{"compound": "AgGeIO6", "space_group": "P312", "method": "r2SCAN+rVV10", "density [g/cm^3]": 5.90, "energy above the lowest-energy combination of other phases [meV/atom]": 53, "crystal binding energy relative to isolated atoms [eV per atom]": 3.66}